1. a Si vacancy near the interface of SiO2 on 4H-SiC(11-20), 6.8 Å into the 4H-SiC from interface 1, at a site bonded to 4 C, Fermi level at the VBM of 4H-SiC, against Si: HISS (remark: one site in one model; the defect moves or rebonds away from this site; not checked against measurements) formation energy (charge +2) 4.05 eV, formation energy (charge +1) 5.42 eV, formation energy (charge 0) 7.83 eV
2. Ni(PF3) at Ni-terminated Ni2Si(100) (δ phase, b < a < c axis convention) precovered by 1.9 PF3 per nm², simulation cell of 1.05 nm² in the surface plane: optB88-vdW//rev-vdW-DF2 (remark: the same calculation in rev-vdW-DF2 missed its lab check on clean surfaces) formation energy (against Ni(s), HF(g), PH3(g) and H2(g)) -3.14 eV, change in adsorption energy from the clean surface (positive if weaker) 0.00 eV
3. Ga on Hf's site near the interface of amorphous HfO2 on amorphous InGaZnO4, 2.0 Å into the amorphous HfO2 from interface 2, at a site bonded to 6 O, Fermi level at the VBM of amorphous InGaZnO4, against α-Ga and hcp Hf: HSE06 (remark: one site in one model; not converged with the cell's size; a hybrid's energy for a metal is a doubtful reference; not checked against measurements) formation energy (charge +1) 5.24 eV
4. SiH3SiH2 adsorbed on Si-terminated NbSi2(10-12) precovered with 16.9 Nb per nm², 1.53 nm² cell: RPBE//rev-vdW-DF2 (remark: the same calculation in rev-vdW-DF2 missed its lab check on clean surfaces; the surface itself rearranges; the layer rearranges into a lower form than its reference; an adsorbed state may be short-lived; the layer is metastable) formation energy (against SiH4(g) and H2(g)) -1.96 eV
5. S_O defect near the amorphous HfO2/1L MoS2 interface, 0.9 Å into the amorphous HfO2 from interface 2, at a site bonded to 3 Hf, Fermi level at the VBM of monolayer MoS2, against orthorhombic S8 and O2 molecules: HSE06+D3(BJ) (remark: one site in one model; includes a wider rearrangement of the stack; not converged with the cell's size; not checked against measurements) formation energy (charge +4) -2.40 eV, formation energy (charge +3) -0.92 eV
6. interstitial Cl in amorphous In-Ga-Zn oxide (In:Ga:Zn = 1:4:1), at a site where it rests at charge -1 as a chloride ion, with Cl bonded to Zn at 2.50 Å, In at 2.60 Å, Zn at 2.66 Å, Fermi level at the conduction band minimum, against ½Cl2: HSE06 (relaxed in HSE06) (remark: a learned potential made the glass; not checked against measurements; one site in one model) formation energy (charge -1) -1.06 eV
7. O vacancy near the interface of Al2O3/SiO2 on the Si(001) substrate, 1.4 Å into the amorphous SiO2 from interface 4, the lower (001) face of Si against SiO2, at a site bonded to 2 Si, Fermi level at the VBM of Si, against O2 molecules: HSE06 (remark: one site in one model; not checked against measurements) formation energy (charge +1) 6.42 eV, formation energy (charge 0) 5.87 eV, formation energy (charge -1) 7.38 eV
8. SiHI2 on the Si-terminated (112) surface of tetragonal WSi2 bearing 4.0 N(CH3)2 species per nm², simulation cell of 1.24 nm² in the surface plane: r2SCAN+rVV10//rev-vdW-DF2 (remark: the same calculation in rev-vdW-DF2 missed its lab check on clean surfaces) formation energy (against HI(g), SiH4(g) and H2(g)) -1.80 eV